First-principles data

Be2AlGaSi2As6 in P1 by HSE06 → ρ 4.276 g/cm³, average nearest-neighbor distance ⟨d_NN⟩ 2.298 Å, lattice parameter along the a axis 6.636 Å, lattice parameter b 6.638 Å, cell parameter along the c axis 7.379 Å, ⟨d_NN⟩ (As site, 4-fold coordination) 2.358 Å
Mo2Re2FeCoGa2 in P-4m2, tetragonal by PBEsol → ρ 12.57 g/cm³, average nearest-neighbor distance ⟨d_NN⟩ 2.583 Å, lattice parameter along the a axis 4.238 Å, cell parameter along the c axis 6.020 Å, ⟨d_NN⟩ (Re site, 8-fold coordination) 2.599 Å
SmMnGa intermetallic in P4/nmm, tetragonal by PBEsol → ρ 7.533 g/cm³, average nearest-neighbor distance ⟨d_NN⟩ 2.692 Å, lattice parameter along the a axis 4.132 Å, cell parameter along the c axis 7.101 Å, ⟨d_NN⟩ (Ga site, 4-fold coordination) 2.486 Å
Ca3Al3Sn2SbO14 in P321 by HSE06 → ρ 4.391 g/cm³, average nearest-neighbor distance ⟨d_NN⟩ 1.901 Å, lattice parameter along the a axis 8.223 Å, cell parameter along the c axis 5.065 Å, ⟨d_NN⟩ (Sb site, 6-fold coordination) 1.995 Å
Sc4SeS2 in R-3m, rhombohedral by r2SCAN+rVV10 → ρ 3.906 g/cm³, average nearest-neighbor distance ⟨d_NN⟩ 2.579 Å, lattice parameter along the a axis 3.653 Å, cell parameter along the c axis 35.64 Å, mean radius of the first coordination shell around the scandium site 2.618 Å
Zr2Co3NiSi4 (zirconium cobalt nickel silicide) in C222, orthorhombic by PBEsol → ρ 6.668 g/cm³, average nearest-neighbor distance ⟨d_NN⟩ 2.349 Å, lattice parameter along the a axis 5.240 Å, lattice parameter b 9.620 Å, cell parameter along the c axis 5.240 Å, ⟨d_NN⟩ (Zr site, 16-fold coordination) 2.952 Å
Rb4CsI5 (rubidium cesium iodide) in Immm, orthorhombic by PBEsol → ρ 3.675 g/cm³, average nearest-neighbor distance ⟨d_NN⟩ 3.652 Å, lattice parameter along the a axis 5.206 Å, lattice parameter b 7.386 Å, cell parameter along the c axis 26.07 Å, ⟨d_NN⟩ (Cs site, 6-fold coordination) 3.754 Å
CoNi5 intermetallic in Cmmm, orthorhombic by PBEsol → ρ 9.403 g/cm³, average nearest-neighbor distance ⟨d_NN⟩ 2.437 Å, lattice parameter along the a axis 3.459 Å, lattice parameter b 10.39 Å, cell parameter along the c axis 3.464 Å, ⟨d_NN⟩ (Ni site, 12-fold coordination) 2.449 Å
ScI3 (scandium iodide) in P63/m, hexagonal by PBEsol → ρ 4.358 g/cm³, average nearest-neighbor distance ⟨d_NN⟩ 2.887 Å, lattice parameter along the a axis 9.967 Å, cell parameter along the c axis 3.770 Å, ⟨d_NN⟩ (Sc site, 9-fold coordination) 3.249 Å [expt.: ScI3 (R-3): density 4.7 g/cm³]
Pt5Mn in P4/mmm by r2SCAN (remark: not the ground state) → ρ 18.84 g/cm³, average nearest-neighbor distance ⟨d_NN⟩ 2.743 Å, lattice parameter along the a axis 2.781 Å, cell parameter along the c axis 11.74 Å, ⟨d_NN⟩ (Mn site, 12-fold coordination) 2.730 Å
CsHTe in P21/m, monoclinic by HSE06 → ρ 3.506 g/cm³, average nearest-neighbor distance ⟨d_NN⟩ 2.267 Å, lattice parameter along the a axis 5.245 Å, lattice parameter b 6.038 Å, cell parameter along the c axis 7.993 Å, interaxial angle β in the conventional cell 101.9 deg
V2Pd3Pt3 intermetallic in Fmmm, orthorhombic by r2SCAN → ρ 14.25 g/cm³, average nearest-neighbor distance ⟨d_NN⟩ 2.740 Å, lattice parameter along the a axis 7.741 Å, lattice parameter b 7.758 Å, cell parameter along the c axis 7.812 Å, ⟨d_NN⟩ (Pt site, 12-fold coordination) 2.747 Å